Q: What does MACE-MPA-0 (machine-learned potential) give for Ba4Hg2AsP3 [#1] (P1 order with 44% unlike pairs)?
A: The E_form is -0.8 eV/atom.

Q: What does PBEsol give for TaW6Ru [P4/mmm]?
A: The E_form is 0.0 eV/atom.

Q: What does PET-MAD-S 1.6 (machine-learned potential) give for MgZnLa2Ge2 [#71]?
A: The E_form is -0.7 eV/atom.

Task: estimate the HSE06 result for YPtP [#187].
Answer: E_form -1.6 eV/atom

Q: What does MACE-MPA-0 (machine-learned potential) give for In2GeO2 [#139]?
A: The E_form is -0.7 eV/atom.

Q: What does r2SCAN give for MgZn7S7Se [#156]?
A: The E_form is -1.0 eV/atom.

Task: estimate the optB86b-vdW result for FeCo2PtNi4 [#47] (remark: doubtful: it includes the strain energy of another functional's geometry).
Answer: E_form 0.0 eV/atom

Task: estimate the PET-OMat-S (machine-learned potential) result for WPt5 [#38].
Answer: E_form -0.2 eV/atom

Task: estimate the PBEsol result for Bi2Ta2O7 [#227].
Answer: E_form -2.0 eV/atom

Task: estimate the r2SCAN result for Tl2PuCl6 [#164].
Answer: E_form -1.7 eV/atom

Task: estimate the r²SCAN+SOC result for CsHI2 [I4/mcm].
Answer: E_form -1.0 eV/atom

Task: estimate the HSE06 result for LuCuP2 [#129].
Answer: E_form -0.9 eV/atom

Q: What does rev-vdW-DF2 give for SnGe3Se2Te2 [#160]?
A: The E_form is -0.2 eV/atom.

Task: estimate the MACE-MPA-0 (machine-learned potential) result for Zr8NiRuGa2 [#89].
Answer: E_form -0.4 eV/atom

Q: What does PBEsol give for Ag2Li2MoO4 [#12]?
A: The E_form is -1.3 eV/atom.

Task: estimate the PBEsol result for Gd2Au2In [#127].
Answer: E_form -0.8 eV/atom

Task: estimate the PBEsol result for VPdPt [#42].
Answer: E_form -0.5 eV/atom

Q: What does r2SCAN give for Mo7Rh6 [#166]?
A: The E_form is 0.0 eV/atom.

Q: What does HSE06 give for CoBi2O6 [#162] (remark: doubtful: it includes the strain energy of another functional's geometry)?
A: The E_form is -0.8 eV/atom.

Q: What does RPA@r²SCAN give for KNbS2 [#187]?
A: The E_form is -1.4 eV/atom.

Q: What does AM05 give for KAlTe2 [#66] (remark: doubtful: it includes the strain energy of another functional's geometry)?
A: The E_form is -0.7 eV/atom.

Q: What does HSE06 give for La6GeSb2 [Amm2] (remark: doubtful: it includes the strain energy of another functional's geometry)?
A: The E_form is -0.9 eV/atom.

Task: estimate the r²SCAN+D4 result for K2NaBi [#194].
Answer: E_form -0.5 eV/atom

Task: estimate the PBEsol result for Ga2InB2As5 [#44].
Answer: E_form 0.0 eV/atom